the gas-phase abstraction Sc(acac)3 + OH → Sc(CH3C(O)CHC(CH2)O)(acac)2 + H2O, acac: acetylacetonate
functional: transition-state theory with Eckart tunneling on ωB97M-V//ωB97X-D3(BJ)
remark: not checked against measurements; overstated, as the saddle lies below the reactants
log₁₀[k∞(100 °C)/(cm³ molec⁻¹ s⁻¹)]: -12.0
log₁₀[k∞(200 °C)/(cm³ molec⁻¹ s⁻¹)]: -12.3
log₁₀[k∞(300 °C)/(cm³ molec⁻¹ s⁻¹)]: -12.4
log₁₀[k∞(400 °C)/(cm³ molec⁻¹ s⁻¹)]: -12.5

cubic MgO (magnesium monoxide) in Fm-3m, no. 225, (Ga_Mg + Ti_Mg) complex, charge 0, spin 1/2, about C2v symmetry, nucleus: Ti with 6 O at 2.05 to 2.34 Å, part of the defect and with the most spin
functional: HSE
remark: transition-metal guests' couplings missed their lab check; this charge is never the stable one; the orbital term is left out, and may be large
⁴⁷Ti anisotropic hyperfine coupling b (A∥ = a + 2b): 15.3 MHz

m-hafnium(IV) oxide, (N_O + Sc_Hf) complex, charge +1, spin 1/2, on the O site with 3 Hf at a mean 2.08 Å, about C1 symmetry, nucleus: N with 1 O at 1.39 Å, 1 Sc at 2.13 Å and 1 Hf at 2.22 Å, part of the defect and with the most spin
functional: HSE
isotropic ¹⁴N hfcc: 33.1 MHz
nitrogen-14 anisotropic hyperfine parameter (A∥ − a)/2: 40.5 MHz
e²Qq/h (¹⁴N): -7.33 MHz
asymmetry parameter of the electric-field-gradient (EFG) tensor: 0.49
N↑ − N↓ in the atom's Voronoi cell: 0.792 electrons
atomic s spin population ρs (PAW sphere): 0.022 electrons

decomposition of N2* to 2 N* on Al-terminated NiAl(100)
functional: RPBE//rev-vdW-DF2
remark: not checked against measurements
reaction energy for separately adsorbed reactants and products: -1.93 eV

In-Ga-Zn oxide (amorphous, 3:2:1 metal atomic ratio), O atom (bonded to 1 In and 2 Ga at 1.85 to 2.07 Å), no defects, quench #5
functional: r²SCAN
remark: such values missed their lab check; a learned potential made the glass
nuclear quadrupole coupling constant C_Q of ¹⁷O: 5.26 MHz
EFG tensor asymmetry: 0.44

In-Ga-Zn oxide (amorphous, 2:1:2 metal atomic ratio), In atom (bonded to 5 O at 2.02 to 2.42 Å), no defects, quench #7
functional: HSE06 on r2SCAN geometries
remark: such values missed their lab check, which had only other elements; a learned potential made the glass
¹¹⁵In quadrupolar coupling constant C_Q: 334 MHz

antipolar orthorhombic (Pbca) Hf0.5Zr0.5O2 with Ge on 6.25% of the cation sites and Ti on 6.25% of the cation sites, stress-free, one quasi-random Hf14Zr14Ge2Ti2O64 cell
functional: r2SCAN+rVV10
remark: not checked against measurements
ΔE vs. Pca2_1: 18.8 meV per formula unit

HfSiO4 in I41/amd, vanadium (V, which isn't a vacancy) on Hf's site, charge 0, spin 1/2, about D2d symmetry, nucleus: O with 1 Si at 1.63 Å and 2 Hf at 2.12 to 2.26 Å, 4.33 Å from the atom with the most spin, mean of 8 alike
functional: HSE
isotropic hyperfine interaction with the oxygen-17 nucleus: -0.21 MHz
anisotropic part b of the ¹⁷O hyperfine interaction (A∥ = a_iso + 2b): -0.19 MHz
N↑ − N↓ in the atom's Voronoi cell: 0.000 electrons

(101)-oriented alpha-cristobalite SiO2 with 4.9 Q3 Si-OH surface sites per nm², band of the Si-O stretch of OH bonded to Si (2 modes per cell) at the reacting site before the step Hf-O-H* + InMe3 → Hf-O-InMe2* + CH4 (earlier: HfCl4 binds at O-H and loses Cl as HCl, then H2O replaces the grafted group's Cl with OH, releasing HCl (three times)), 1.6 nm² surface cell
functional: GGA-PBEsol
d_avg of the bonds involved in the stretching mode: 1.623 Å

amorphous Si3N4 with 4.3 NH2 and 4.3 NH per nm², loss peak (mostly the scissor of NH2 bonded to Si; the higher in wavenumber of 2 such) in the infrared difference spectrum (after less before, reacting groups only, field normal to the surface, 20 cm-1 line width) of the step N-H* + SiMe3(NMe2) → N-SiMe3* + HNMe2, 1.2 nm² cell
functional: r2SCAN+rVV10
remark: not checked against measurements; one small patch, and a learned potential made the glass; the product may have lower forms
per-cell reduction in infrared intensity IIR, from peak height as a single-line equivalent: 41 km/mol

amorphous In-Zn mixed oxide with a molar In-to-Zn ratio of 1:5, nearest metal to an H on metal at interstitial H (charge -1)
functional: r²SCAN
remark: such values missed their lab check; a learned potential made the glass; some sites aren't minima in HSE06; some sites include a lasting rearrangement of the glass; most sites probably have a lower form
⁶⁷Zn nuclear quadrupole coupling constant C_Q (mean absolute value, 22 sites with Zn in that position): 19.5 MHz
smallest magnitude of C_Q = e²qQ/h for ⁶⁷Zn among 22 sites where the species is Zn: 7.9 MHz
greatest magnitude of C_Q = e²qQ/h for ⁶⁷Zn among 22 sites where the species is Zn: 30.7 MHz
SD (1σ) of abs(C_Q) for ⁶⁷Zn over 22 Zn sites: 6.7 MHz
average of abs(C_Q) for zinc-67 over the 19 sites where it is bound to 3 O and 1 H: 18.7 MHz
average of abs(C_Q) for zinc-67 over the 3 sites where it is bound to 4 O and 1 H: 25.1 MHz

planar-constrained hexagonal h-GaN with 16.7% of the cations replaced by Be and 16.7% by Hf, relaxed lattice parameters and positions (zero stress), one Ga32Be8Hf8N48 SQS, no configurational averaging
functional: GGA-PBEsol
remark: not checked against measurements
a lattice parameter: 3.303 Å
c-axis lattice parameter: 4.726 Å